We ran rev-vdW-DF2 on the reaction IrO(EtCp)* → IrO* + (EtCp)* on Ir(100) and found that its Ir-C bond length in the transition state (breaking bond) is 2.75 angstrom, its modulus of the imaginary harmonic frequency of the transition structure on a rigid slab is 68 1/cm, its Bader charge on the adsorbate in the transition state (net) is -0.10 e and its ZPE(TS) − ZPE(reactant state) is -0.01 eV.